First-principles data

HSE06 predicts that tetragonal AuPt2Ru (#123) (remark: doubtful: it includes the strain energy of another functional's geometry) has a ΔE_f of 0.0 eV atom⁻¹.

vdW-DF-cx predicts that rhombohedral IrSnF6 (#148) has a ΔE_f of -2.0 eV atom⁻¹.